| Compound | Space group | Method | Unscreened Drude ħω_p [eV] | Lowest principal unscreened plasma frequency [eV] | Lowest plasmon energy ħω_pl [eV] | LSPR quality factor −ε′/ε″ (λ = 633 nm) | Solar absorptance at zero transmittance [%] | Fraction of daylight transmitted by a 10-nm-thick film [%] |
|---|---|---|---|---|---|---|---|---|
| Cu2Ge | P4/nmm | r2SCAN | 8.19 | 7.29 | 16.71 | 1.7 | 24 | 41 |